DFT results

We ran r2SCAN meta-GGA on the point defect Pt(Zr) in Pb₂ZrTiO₆ (PZT 50/50) (R3m) and found that its Bader charge of the Pt atom (defect charge +3) is 1.96 e, its Bader charge of the Pt atom (defect charge +2) is 1.88 e, its Bader charge of the Pt atom (defect charge 0) is 1.62 e and its Bader charge of the Pt atom (defect charge -4) is 0.08 e. We ran r2SCAN+rVV10 on the point defect Pt(Mo) in rhombohedral molybdenum disulfide (remark: this charge state isn't settled) and found that its Bader charge of the Pt atom (defect charge 0) is 0.24 e.